First-principles data

crystal & symmetry & method & remark & energy relative to the I4/mmm ordering [meV/atom] \\
\hline
orthorhombic Cd$_2$ZnF$_2$Br$_4$ & Immm & DFT-r2SCAN & - & -38.61 \\
orthorhombic Cd$_2$SnF$_6$ & Cmcm & r2SCAN0 & doubtful: it includes the strain energy of another functional's geometry & -1.493 \\
orthorhombic Ni$_2$CoSi$_6$ & Cmcm & revPBE & doubtful: it includes the strain energy of another functional's geometry & -2.248 \\
tetragonal InSc$_2$YN$_4$ & I-4m2 & PW91 & doubtful: it includes the strain energy of another functional's geometry & -24.98 \\
MgAl2 & Cmcm & DFT-PBEsol & doubtful: it includes the strain energy of another functional's geometry & -1.657 \\
orthorhombic Zr$_2$Ag & Cmmm & DFT-PBEsol & doubtful: it includes the strain energy of another functional's geometry & 141.9 \\